Calculated properties

Compound; Space group; System; Theory; Remark; Result
a-In-Ga-O (cation ratio In:Ga = 1:5); -; O atom (bonded to 3 Ga at 1.84 to 1.92 Å), quenched, defect-free, sample ID 3; r2SCAN with semicore states; "such values missed their lab check; a learned potential made the glass"; C_Q(¹⁷O) 7.19 MHz
a-In-Zn-O (cation ratio In:Zn = 5:1); -; O atom (bonded to 3 In and 1 Zn at 2.02 to 2.30 Å), quenched, defect-free, sample ID 5; LAK on r2SCAN geometries; "such values missed their lab check; a learned potential made the glass"; C_Q(¹⁷O) -2.22 MHz
0.25 ML O(fcc)/Ir(111)-(2×2); -; "surface Ir atom (bonded to O and 9 Ir, and to Br of the adsorbate; 1.1 Å below the adsorbate-free surface's top heavy atom) beside intact adsorbed SiBr4, coverage 0.98 × 10¹⁴ cm⁻²"; r2SCAN on r2SCAN+rVV10 geometries; at best metastable, as a reacted form is lower; "Bader atomic charge q(Ir) in the electronic ground state 0.30 e; Bader atomic charge q(Ir) in the core-hole final state, hole charge counted 0.13 e"
monoclinic HfO2; P21/c; F on O's site next to Nb on Hf's site, charge -1, spin 1/2, on the O site with 3 Hf at a mean 2.08 Å, about C1 symmetry, nucleus: Hf with 7 O at 2.05 to 2.26 Å, 5.69 Å from the atom with the most spin; HSE06; this charge is never the stable one; "atomic spin population (Voronoi partitioning) -0.005 electrons; d-projected spin magnetization within the atom's PAW sphere -0.005 electrons"
reaction in which H2PO4⁻ cleaves the B–O bond of the borosilicate glass model fragment B(OH)F-OSi(OH)3 in an aqueous medium; -; 3 additional explicit H₂O, etchant at 1 mol L⁻¹, associative reaction path; r2SCAN-D4/SMD//B3LYP-D4; this method missed its lab check; "Gibbs free energy of association of the separated reactants into the reactant complex at 25 °C -6.4 kJ/mol; Gibbs free energy of the intermediate (adduct) relative to the separated reactants at 25 °C -27.6 kJ/mol; G(TS2) − G(separated reactants) for B–O bond breaking with H transfer at 25 °C 11.0 kJ/mol; product-complex free energy at 25 °C, referenced to the free reactants -17.1 kJ/mol"
alpha-aluminum oxide; -; vacancy–vacancy defect pair (V_O–V_O), M_tot = 1 μ_B at q = +1, M_tot = 0 μ_B at q = 0; HSE06; -; "ΔQ (+1/0) 1.56 amu^½ Å; peak atomic displacement for the +1/0 charge-state pair 0.15 Å"
Sb at the Mo(110)/TiN(111) coincidence interface with Ti-terminated TiN; -; Γ = 1/0.98 atoms/nm², 14:13 interface supercell, twisted by 0.8°, TiN lattice strained 0.2% and -2.7%; r²SCAN; "this method missed its lab check; an idealized interface, with no sites tried inside the TiN"; "solute-induced change in the work of separation per solute atom in the Rice-Wang model, solute on the TiN side after fracture (negative = embrittling) -1.75 eV; ΔW_sep (solute on the TiN fracture surface) -0.29 J m-2"
sphalerite (zinc sulphide); -; Li interstitial, μ_i = μ_i(pure element) for every species; rev-vdW-DF2 with HSE06 band edges; "a lower state may be missing; not checked against measurements"; "energy of defect formation with the Fermi level at the gap centre -0.72 eV; most stable charge state with the Fermi level at midgap 1 e"
adsorbed SiH3CH3 on the mixed Ru/Si-terminated (110) surface of CsCl-type RuSi with a precoverage of 12.3 F atoms per nm²; -; surface cell area 0.97 nm²; rev-vdW-DF2; "the surface itself rearranges; the layer rearranges into a lower form than its reference; an adsorbed state may be short-lived; it may split as it lands; the layer has a lower arrangement that the search missed; may include a further rebuilding of the surface"; "net Bader charge of the adsorbate 0.33 e; adsorbate-induced work function change -0.80 eV; upper end of the adsorbate's harmonic vibrational spectrum 3107 1/cm"
a-SiO2 surface at a coverage of 4.1 OH/nm²; -; "band of the bend of OH bonded to Si (mixed with the Si-O stretch of OH bonded to Si; motion of the slab's own bonds; the highest in wavenumber of 3 such; one mode per cell) at the reacting site before the step O-H* + O-MoOCl3* → (O)2MoOCl2* + HCl (earlier: MoOCl4 binds at O-H and loses Cl as HCl), cell area 1.5 nm²"; PBEsol; "not checked against measurements; one small patch, and a learned potential made the glass; rough, from few k-points"; IR intensity per cell summed over both in-plane directions 460 km/mol
reaction ZrHF3(a) + H(a) → ZrF3(a) + H2(a) on Al-terminated (110) D0₂₃-ZrAl3; -; -; harmonic transition-state theory on optB88-vdW//rev-vdW-DF2; "the same calculation in rev-vdW-DF2 missed its lab check on barriers; the saddle is mainly another motion than the bond's breaking"; "log10 of the site-normalized forward rate constant in s⁻¹ at unit coverages, 200 °C -0.3; log10 of the site-normalized forward rate constant in s⁻¹ at unit coverages, 300 °C 2.4; log10 of the site-normalized forward rate constant in s⁻¹ at unit coverages, 400 °C 4.3; 300 °C reverse rate constant per site at unit coverages, log10(k/s⁻¹) 7.6"
HfZrO4; Pc; Cr on Hf's site, net spin 3 μB at charge -1 and 4 μB at charge -2; r²SCAN; this method missed its lab check; "double acceptor level (-/2-) above E_v 3.75 eV; double acceptor level (-/2-) below E_c 0.71 eV"
amorphous In-Ga-Zn oxide (In:Ga:Zn = 4:1:1); -; "Ga atom (neighbours O at 1.80, 1.83, 1.84 and 1.96 Å; nearest metal In at 3.06 Å; 2.61 Å from the defect) at an O vacancy (charge +2; the missing O was bonded to 2 In and 1 Ga; nearest metals In at 2.5 Å, Ga at 2.6 Å, In at 2.6 Å, In at 3.2 Å and In at 3.5 Å)"; HSE06 ΔSCF on r2SCAN geometries; "not checked against measurements; a learned potential made the glass; without the cell's charged background, about 0.2 eV higher per unit of positive charge"; core-electron binding energy shift ΔCEBE of Ga 2p from the Ga mean in the defect-free film 0.37 eV
In substituting for Hf near the a-HfO2/a-In3GaZn2O8 interface; -; interface 2, depth 1.2 Å into a-HfO2, 6 oxygen neighbors; HISS; "one site in one model; a metastable level in HSE06; involves a charge at which the stack's own anions bond to each other; the same calculation in HSE06 missed its lab check"; ε(+1/0) − E_VBM, a-In3GaZn2O8 2.08 eV
non-crystalline In–Ga–Zn oxide with [In]:[Ga]:[Zn] = 2:1:1; -; "In atom (with a share of the trapped electrons; neighbours O at 2.13, 2.19, 2.20, 2.27 and 2.37 Å; nearest metal In at 2.87 Å; 1.84 Å from the defect) at an O vacancy with one H 2.6 Å away (charge -1; as H on metal; the missing O was bonded to 3 In; the metals nearest to the vacant site are In at 1.7 Å, In at 1.8 Å, In at 2.3 Å, In at 3.1 Å and Ga at 3.4 Å)"; LAK ΔSCF on r2SCAN geometries; "not checked against measurements; a learned potential made the glass; it may ionize in a larger cell; metals trap two of the electrons, and in HSE06 such forms are almost never as stable as charge +1; without the cell's charged background, about 0.2 eV higher per unit of positive charge"; core-electron binding energy shift ΔCEBE of In 3d from the In mean in the defect-free film -0.70 eV
zincblende gallium arsenide; F-43m; O–Si defect pair (O_As–Si_Ga), minimum-energy configuration at every charge state; DD-r2SCAN; -; "defect relaxation volume for q = 0 -21.4 Å^3; min. slope of formation energy vs. (001) biaxial tensile strain across orientational variants of the defect, charge 0 26 meV/%; biaxial strain coefficient of the defect formation energy ((001) plane, tensile positive), highest value over all orientations, charge state 0 293 meV/%; lowest slope of formation energy vs. tensile strain among defect orientations, uniaxial stress along [110], charge 0 -5 meV/%; dE_f/dε for uniaxial stress ∥ [110] (ε > 0 in tension, q = 0, max. over orientations) 162 meV/%"
non-crystalline In–Ga–Zn oxide with [In]:[Ga]:[Zn] = 1:1:2; -; "O atom (bonded to 1 In, 1 Ga and 1 Zn; 3.08 Å from the defect) at interstitial H (charge -1; as a hydroxyl; nearest metals Zn at 2.4 Å, Zn at 2.4 Å, Zn at 2.5 Å, Zn at 2.8 Å and In at 2.9 Å)"; r²SCAN; "not checked against measurements; a learned potential made the glass; it may ionize in a larger cell; metals trap two of the electrons, and in HSE06 such forms are almost never as stable as charge +1; includes a lasting rearrangement of the glass; without the cell's charged background, about 0.2 eV higher per unit of positive charge; with the core hole its sign may differ"; "initial-state chemical shift of the O 1s binding energy from its mean in the defect-free film -0.08 eV; initial-state chemical shift of the O 1s XPS binding energy from the same atom's defect-free value -0.16 eV"
N on O's site with added H near the interface of amorphous Al2O3 on amorphous InGaZnO4; -; 2.5 Å into the amorphous InGaZnO4 from interface 1; TASK; "one site in one model; shallow levels aren't counted; the passivant doesn't stay bonded at the defect; includes a wider rearrangement of the stack; a more oxidized form may be more stable"; lowest-formation-energy charge state with the Fermi level at the valence band edge of amorphous InGaZnO4 6 e
the aqueous cleavage of the In-N bond of In(OH)2(H2O)-NH2 (a cluster model of InN) by HCl; -; 3 further explicit waters, etchant at 1 mol/L, its parts already together, a path on which the metal first binds the new group; ωB97M-V/SMD//B3LYP-D4; "this method missed its lab check; the change with temperature is unreliable; the metal has fewer neighbors than in many solids, so may react far more easily than its film; the metal may hold too few waters; ωB97M-V's barriers on metals are below measured ones"; "ΔG‡ at 80 °C (maximum rise in G from the reactants or any prior minimum) 50.7 kJ/mol; log10(k_Eyring/s⁻¹) per bond at 80 °C with 1 mol/L pre-associated etchant 5.4"
amorphous Si3N4 with 4.3 NH2 and 4.3 NH per nm²; -; "band of the bend of NH bonded to two Si (mixed with the rock of CH3 bonded to N; antisymmetric Si-N stretch of NH bonded to two Si; one mode per cell) at the reacting site after the step N-H* + Hf(NMe2)4 → N-Hf(NMe2)3* + HNMe2, 1.2 nm² cell"; r2SCAN+rVV10; "not checked against measurements; one small patch, and a learned potential made the glass; the product may have lower forms"; IR intensity per cell from the dynamic dipole normal to the surface 14 km/mol
trimolybdenum silicide; Pm-3n; Rh-for-Si substitution, element-rich limits at μ_i = μ_i(pure element) or where a vacancy formation energy reaches zero, other compounds neglected; r²SCAN; not checked against measurements; "dissolution energy of Rh from bulk Rh (Mo-rich) 0.00 eV; dissolution energy of Rh from bulk Rh (Si-rich) 1.32 eV"
clean TiN(100) surface; -; O atom (bonded to C and Si) of intact adsorbed Si(OEt)4, coverage 0.86 × 10¹⁴ cm⁻²; r2SCAN+rVV10; -; "interatomic distance between bonded O and C atoms 1.41 Å; interatomic distance between bonded O and Si atoms 1.68 Å; Δz above the uppermost heavy atom of the adsorbate-free surface 3.7 Å"
cluster of 4 Mg atoms on bare CoSi2(111) ending in Si-Co-Si; -; most stable 3D or vertical isomer; r2SCAN+rVV10; -; "shortest Mg-Mg distance in the cluster 3.12 Å; shortest distance to a surface Si atom 2.60 Å; Q_Bader of the cluster 3.95 e; total Hirshfeld spin moment of the cluster 0.4 μB; adhesion energy relative to the free cluster frozen in its supported geometry (positive = bound) 8.29 eV"
diffusion of the interstitial O along the coincidence interface of Al-terminated θ-CuAl2(001) with N-terminated WC-type TaN(0001); -; matched at 3:15 surface cells, rotated by 15°, TaN strained by 0.1% and -3.7%; RPBE; "the same calculation in r2SCAN missed its lab check; an idealized interface"; segregation energy of the defect from the CuAl2 lattice interior (negative = trapped at the boundary) -0.77 eV
[Ge(C2O4)(H2O)](aq); -; "distorted trigonal pyramidal, singlet, ligand bound by 2 carboxyl O; ligand, in any protonation state: oxalate"; B3LYP-D4/C-PCM with no outer waters; -; "d(O–H) of the most positively charged hydrogen 0.975 Å; ZPE correction 134.0 kJ/mol; ligancy of Ge 3"
bare β-Ga2O3(010); -; O atom (bonded to C, and to 2 Ga of the surface) of intact adsorbed acetic acid, coverage 0.73 per nm²; HSE06 ΔSCF on r2SCAN+rVV10 geometries; "its lab check passed, but had no case like this; the surface is metastable, as it has a lower form; at best metastable, as a reacted form is lower; a bond of the surface opens"; "O 1s core ionization energy (relative to the vacuum level of the surface with no adsorbate, calibrated using one experimental peak) 537.28 eV; ΔBE(O 1s) vs. the substrate peak 0.99 eV"
product complex of the gas-phase silylation YCp3 + SiH4 → Y(SiH3)Cp2 + CpH; -; singlet state; ωB97X-D3(BJ); -; "entropy relative to the separated reactants at 298 K and 1 bar -110.9 J/(mol K); Σq_Hirshfeld (atoms of reactant 1) 0.31 e"
one additional Ar atom incorporated in an amorphous MoN matrix; -; in one cell, at the most stable site, with nearby atoms N 2.65, N 2.68, N 2.74, Mo 2.77, Mo 2.84, Mo 2.85, N 2.94, Mo 2.97, N 3.00, Mo 3.23, Mo 3.25, Mo 3.32, Mo 3.33, Mo 3.43, Mo 3.46 Å away, without zero-point energy; r²SCAN; "not checked against measurements; the glass itself settled at a site, which makes this unsure; a site's energy may be too low, if the glass itself settled; a most stable site has a host atom moved to another place, and a lower one may have been missed; a learned potential made the glass"; lowest solution energy per atom vs. Ar gas 3.49 eV
product complex of the gas-phase protolysis Sc(Me-amd)Cp2 + CH3OH → Sc(CH3O)Cp2 + HMe-amd; -; "singlet; HMe-amd: N,N'-dimethylacetamidine, Me-amd: N,N'-dimethylacetamidinate"; ωB97X-D3(BJ); -; "distance between the H and N atoms that become bonded in the reaction 1.03 Å; Mayer bond order for the hydrogen–nitrogen bond established in the course of the reaction 0.88"
the reaction Al(CH3)F* → Al(CH3)* + F* on Rh(100); -; -; rev-vdW-DF2; this method puts whole depositions too far uphill; reaction energy with each species adsorbed separately 0.79 eV
low-density a-InGaZnO4 (ρ = 5.53 g/cm³); -; "Zn atom (neighbours O at 1.96, 1.97, 2.04 and 2.05 Å; nearest metal In at 3.13 Å; 5.34 Å from the defect) at an O vacancy holding one H (charge 0; as H on metal; the missing O was bonded to 2 In and 1 Ga; nearest metals In at 1.7 Å, In at 2.1 Å, Ga at 2.9 Å, Zn at 3.0 Å and Ga at 3.1 Å)"; LAK on r2SCAN geometries; "a learned potential made the glass; it may ionize in a larger cell; this form is never the stable one in HSE06"; "site-projected s spin magnetisation (PAW sphere) 0.003 electrons; atomic p spin population (PAW sphere) 0.003 electrons; d spin density integrated over the atom's PAW sphere 0.002 electrons"
2×1-reconstructed (100) face of germanium with each row consisting of identically oriented OH–Ge–Ge–H dimers; -; band of the O-H stretch of weakly hydrogen-bonded OH bonded to Ge (one mode per cell) at the reacting site after the step O-H* + HfCl4 → O-HfCl3* + HCl, cell area 1.3 nm²; rev-vdW-DF2; "not checked against measurements; the product may have lower forms"; IR intensity per cell from the dynamic dipole normal to the surface 6.9 km/mol